DFT results

r²SCAN molecular dynamics run on HfO2(-111) (monoclinic), bare then modified, O ⟶ 2 Br at 0.8 nm⁻², recoil ejection of HfBr from the surface, kick along the outward normal to the group HfBr as a whole with ligands that it shared with its neighbours, which has 6 Hf-O and 1 Br-Hf bonds to the surface and whose Hf lies 2.67 Å below the highest atom, 1.31 nm² cell at 0 K, one trajectory after a recoil of 20.61 eV, the departing fragment being the kicked atoms with any ligands that hung on them, less any that have broken away finished: maximum backward pull on the departing fragment = 6.20 eV/Å, height gained by the departing fragment at the maximum pull-back force = 0.65 Å
r²SCAN molecular dynamics run on initially bare MgO(100), then modified (O replaced by 2 F: 8.5 per nm²), recoil ejection of MgF4 from the surface, kick along the outward normal to the group MgF4 as a whole with ligands that it shared with its neighbours, which has 1 Mg-O and 6 F-Mg bonds to the surface and whose Mg is outermost, 1.41 nm² cell at 0 K, one trajectory after a recoil of 11.25 eV, the departing fragment being the kicked atoms with any ligands that hung on them, less any that have broken away finished: maximum backward pull on the departing fragment = 6.16 eV/Å, height gained by the departing fragment at the maximum pull-back force = 0.57 Å